Computed values

O vacancy with added 2 F near the interface of nitrided SiO2 on the polar faces of 4H-SiC, 0.6 Å past interface 2 into nitrided amorphous SiO2 on the 4H-SiC(000-1) C face by DFT-HSE06 (remark: one site in one model; shallow levels aren't counted; its rebonding leaves an atom further out short of a bond; its depth differs with its charge) -> q(EF = EC), 4H-SiC -2 e